{"compound": "β-Ga2O3", "space_group": "C2/m", "system": "As on Ga's site, charge +1, spin 1/2, on the Ga site with 4 O at a mean 1.84 Å, about Cs symmetry, nucleus: Ga with 6 O at 1.92 to 2.11 Å, 3.54 Å from the atom with the most spin, mean of 2 alike", "method": "DD-PBE0 on HSE06 geometries", "remark": "this charge is never the stable one", "⁶⁹Ga nuclear quadrupole coupling eQV_zz/h [MHz]": 18.7, "site spin magnetisation (Voronoi-cell integration) [electrons]": 0.006}
{"compound": "ferroelectric NbLiO3", "system": "Sn dopant on a Nb site", "method": "DD-RSH-CAM", "displacement of Sn from the lattice site in charge state +3 [Å]": 0.40, "nearest-neighbour distance dNN of Sn (neighbour: O), charge +2 [Å]": 1.97, "displacement of Sn from the lattice site in charge state +2 [Å]": 0.32}
{"compound": "monoclinic HfO2(-111) hydroxylated to 2.3 bridged and 2.3 terminal OH groups/nm²", "system": "F atom (bonded to S; 2.4 Å above the adsorbate-free surface's top heavy atom; one of 2 alike) of intact adsorbed SF4, coverage 0.76 per nm²", "method": "r2SCAN on r2SCAN+rVV10 geometries", "remark": "partly dissociated, with a bond stretched by over 18%; at best metastable, as a reacted form is lower", "Bader charge on F in the ground state [e]": -0.67, "Q_Bader of F (final state, incl. core-hole charge) [e]": 0.04, "Bader electrons gained by the adsorbate upon core-hole creation (overestimates the charge transfer)": 0.22, "spread of the F 1s initial-state shifts across like atoms (highest minus lowest) [eV]": 0.45}
{"compound": "a-In-Ga-O (cation ratio In:Ga = 1:1)", "system": "O atom (bonded to 1 In and 2 Ga; 2.58 Å from the defect) at an O vacancy (charge +2; the missing O was bonded to 3 Ga; nearest metals Ga at 2.2 Å, Ga at 2.2 Å, Ga at 2.8 Å, Ga at 2.9 Å and Ga at 3.5 Å)", "method": "LAK on r2SCAN geometries", "remark": "such values missed their lab check; a learned potential made the glass", "electric quadrupole coupling constant C_Q of the O-17 nucleus [MHz]": 5.16}